First-principles data

| Crystal | Symmetry | Case | Theory | Result | measured |
|---|---|---|---|---|---|
| Zn₂CaP₂ | P3̄m1, No. 164 | - | GGA-PBEsol | directionally averaged hole effective mass (harmonic mean) 0.216 m_0 | - |
| zinc-blende CdS | F-43m | - | GGA-PBEsol | mass density 4.831 g/cm^3; average nearest-neighbor distance 2.527 Å; lattice parameter a 5.835 Å; shortest distance between cadmium and a neighbouring atom 2.527 Å | density = 4.82 g/cm³ (cubic), a = 5.82 Å (zincblende, 300 K) |
| CuLi₂Sb | F4̄3m, No. 216 | -1% uniaxial strain along [111] | PBE0 | calculated energy band gap 1.41 eV | - |
| YLuO₃ | P3m1, No. 156 | on the lattice of LaYO3 | HSE06@PBE | calculated lowest direct band-gap energy E_dir 5.242 eV | - |